{"compound": "monoclinic CsLiPuS₃", "space_group": "#11", "method": "r²SCAN+rVV10", "nearest neighbours (Li–S) [Å]": 2.42, "nearest neighbours (Pu–S) [Å]": 2.60, "nearest neighbours (Cs–S) [Å]": 3.55}
{"compound": "tetragonal Ho₇Co₄InGe₁₂", "space_group": "#83", "method": "r2SCAN meta-GGA", "nearest neighbours (Co–Ge) [Å]": 2.30, "nearest neighbours (Ho–Ge) [Å]": 2.91, "nearest neighbours (In–Ge) [Å]": 2.96}
{"compound": "monoclinic Cs₂KBP₂", "space_group": "#12", "method": "r²SCAN+rVV10", "nearest neighbours (B–P) [Å]": 1.77, "nearest neighbours (K–P) [Å]": 3.20, "nearest neighbours (Cs–B) [Å]": 3.43}
{"compound": "trigonal La₃CoGa₂O₉", "space_group": "#164", "method": "r²SCAN+U", "nearest neighbours (Co–O) [Å]": 1.90, "nearest neighbours (Ga–O) [Å]": 1.92, "nearest neighbours (La–O) [Å]": 2.68}
{"compound": "hexagonal Mg₂Al₃B₁₀", "space_group": "#191", "method": "r2SCAN meta-GGA", "nearest neighbours (B–B) [Å]": 1.74, "nearest neighbours (Al–B) [Å]": 2.32, "nearest neighbours (Mg–B) [Å]": 2.49}
{"compound": "Ca3In2Ga4", "space_group": "P3m1", "method": "r2SCAN meta-GGA", "nearest neighbours (Ga–Ga) [Å]": 2.75, "nearest neighbours (In–Ga) [Å]": 2.77, "nearest neighbours (In–In) [Å]": 2.80, "nearest neighbours (Ca–Ga) [Å]": 3.02}
{"compound": "tetragonal MgAgAu₁₄", "space_group": "#123", "method": "r2SCAN meta-GGA", "nearest neighbours (Au–Au) [Å]": 2.88, "nearest neighbours (Mg–Au) [Å]": 2.89, "nearest neighbours (Ag–Au) [Å]": 2.90}
{"compound": "tetragonal Hf₂VRu₅B₂", "space_group": "#127", "method": "r2SCAN meta-GGA", "nearest neighbours (Ru–B) [Å]": 2.21, "nearest neighbours (V–Ru) [Å]": 2.58, "nearest neighbours (Hf–B) [Å]": 2.64}
{"compound": "YZrAs2", "space_group": "R-3m", "method": "r2SCAN meta-GGA", "nearest neighbours (Zr–As) [Å]": 2.76, "nearest neighbours (Y–As) [Å]": 2.87}
{"compound": "Fr2PbCl4", "space_group": "I4/mmm", "method": "r²SCAN+rVV10", "nearest neighbours (Pb–Cl) [Å]": 2.80, "nearest neighbours (Fr–Cl) [Å]": 3.45}
{"compound": "tetragonal SrPd₂PtAs", "space_group": "#129", "method": "r2SCAN meta-GGA", "nearest neighbours (Pt–As) [Å]": 2.37, "nearest neighbours (Pd–As) [Å]": 2.48, "nearest neighbours (Sr–Pt) [Å]": 3.11}
{"compound": "hexagonal CaTaGe₃", "space_group": "#194", "method": "r2SCAN meta-GGA", "nearest neighbours (Ge–Ge) [Å]": 2.52, "nearest neighbours (Ta–Ge) [Å]": 2.63, "nearest neighbours (Ca–Ge) [Å]": 3.17}
{"compound": "tetragonal CoSn₃", "space_group": "#142", "method": "r2SCAN meta-GGA", "nearest neighbours (Co–Sn) [Å]": 2.70}
{"compound": "orthorhombic Sr₂CaAlO₄F", "space_group": "#69", "method": "r2SCAN meta-GGA", "nearest neighbours (Al–O) [Å]": 1.76, "nearest neighbours (Ca–O) [Å]": 2.33, "nearest neighbours (Sr–O) [Å]": 2.43, "nearest neighbours (Sr–F) [Å]": 2.44}
{"compound": "CoSiF6·6H2O", "space_group": "P-1", "method": "r²SCAN+U+rVV10", "nearest neighbours (H–O) [Å]": 0.97, "nearest neighbours (Si–F) [Å]": 1.69, "nearest neighbours (Co–O) [Å]": 2.08}
{"compound": "ScHf4Se8", "space_group": "R-3m", "method": "r2SCAN meta-GGA", "nearest neighbours (Hf–Se) [Å]": 2.66, "nearest neighbours (Sc–Se) [Å]": 2.69}
{"compound": "monoclinic K₂SrI₂Br₂", "space_group": "#12", "method": "r²SCAN+rVV10", "nearest neighbours (Sr–Br) [Å]": 3.05, "nearest neighbours (Sr–I) [Å]": 3.21, "nearest neighbours (K–Br) [Å]": 3.36}
{"compound": "tetragonal UOAt", "space_group": "#129", "method": "r²SCAN+rVV10", "nearest neighbours (U–O) [Å]": 2.37, "nearest neighbours (U–At) [Å]": 3.47}
{"compound": "monoclinic Hf₂IrGa", "space_group": "#11", "method": "r2SCAN meta-GGA", "nearest neighbours (Ir–Ga) [Å]": 2.72, "nearest neighbours (Hf–Ir) [Å]": 2.75}
{"compound": "orthorhombic RbMg(NH)(NH₂)", "space_group": "#62", "method": "r²SCAN+rVV10", "nearest neighbours (N–H) [Å]": 1.02, "nearest neighbours (Mg–N) [Å]": 2.09, "nearest neighbours (Rb–N) [Å]": 2.99}
{"compound": "tetragonal V₅W₂Cr", "space_group": "#139", "method": "r2SCAN meta-GGA", "nearest neighbours (V–Cr) [Å]": 2.58, "nearest neighbours (V–V) [Å]": 2.58, "nearest neighbours (V–W) [Å]": 2.63}
{"compound": "tetragonal FeCo₄Al₃", "space_group": "#123", "method": "r2SCAN meta-GGA", "nearest neighbours (Fe–Co) [Å]": 2.43, "nearest neighbours (Co–Al) [Å]": 2.45}
{"compound": "triclinic C₄H₁₆Cl₂CuN₄O₈", "space_group": "#2", "method": "r²SCAN+U+rVV10", "nearest neighbours (N–H) [Å]": 1.02, "nearest neighbours (H–C) [Å]": 1.09, "nearest neighbours (O–Cl) [Å]": 1.44, "nearest neighbours (N–Cu) [Å]": 2.01}
{"compound": "trigonal LiAcPt₂Sn₂", "space_group": "#164", "method": "r2SCAN meta-GGA", "nearest neighbours (Pt–Sn) [Å]": 2.67, "nearest neighbours (Li–Sn) [Å]": 2.94, "nearest neighbours (Ac–Pt) [Å]": 3.42}
{"compound": "orthorhombic BaSrPb₂Br₈", "space_group": "#47", "method": "r²SCAN+rVV10", "nearest neighbours (Sr–Br) [Å]": 3.16, "nearest neighbours (Pb–Br) [Å]": 3.17, "nearest neighbours (Ba–Br) [Å]": 3.26}
{"compound": "cubic RbAg₃Cd₄F₁₂", "space_group": "#204", "method": "r2SCAN meta-GGA", "nearest neighbours (Cd–F) [Å]": 2.22, "nearest neighbours (Ag–F) [Å]": 2.38, "nearest neighbours (Rb–F) [Å]": 3.00}
{"compound": "monoclinic C₇H₉NO₃", "space_group": "#14", "method": "r²SCAN+rVV10", "nearest neighbours (H–O) [Å]": 1.01, "nearest neighbours (H–N) [Å]": 1.02, "nearest neighbours (C–H) [Å]": 1.08, "nearest neighbours (C–O) [Å]": 1.25, "nearest neighbours (C–C) [Å]": 1.38}
{"compound": "monoclinic Ba₆Y₂Co₄O₁₅", "space_group": "#13", "method": "r²SCAN+U", "nearest neighbours (Co–O) [Å]": 1.79, "nearest neighbours (Y–O) [Å]": 2.20, "nearest neighbours (Ba–O) [Å]": 2.58}
{"compound": "rhombohedral ordered In₀.₄Ga₀.₆", "space_group": "#166", "method": "r2SCAN meta-GGA", "nearest neighbours (Ga–Ga) [Å]": 2.69, "nearest neighbours (In–Ga) [Å]": 2.92}
{"compound": "monoclinic La₃Zn₄In₇", "space_group": "#12", "method": "r2SCAN meta-GGA", "nearest neighbours (Zn–In) [Å]": 2.63, "nearest neighbours (La–Zn) [Å]": 3.27}
{"compound": "monoclinic Ca₃Th₂PuP₆", "space_group": "#12", "method": "r²SCAN+rVV10", "nearest neighbours (Pu–P) [Å]": 2.83, "nearest neighbours (Th–P) [Å]": 2.89, "nearest neighbours (Ca–P) [Å]": 2.95}
{"compound": "tetragonal Ca₅Ag₄Ga", "space_group": "#123", "method": "r2SCAN meta-GGA", "nearest neighbours (Ca–Ga) [Å]": 3.16, "nearest neighbours (Ca–Ag) [Å]": 3.18}